| crystal | symmetry | system | functional | calculated energy range of the band gap covered by surface states [eV] | calculated energy by which filled surface states extend into the bandgap [eV] | calculated in-gap extent of unoccupied surface states below the bulk CBM [eV] |
|---|---|---|---|---|---|---|
| LiHg2InTe4 | I-42m, #121 | face: (1 1 0) | a search for surface states (r2SCAN+rVV10) | 0.02 | 0.02 | 0.00 |
| Y2Te3 | C2/m, #12 | - | a search for surface states (r2SCAN) | 0.00 | 0.00 | 0.00 |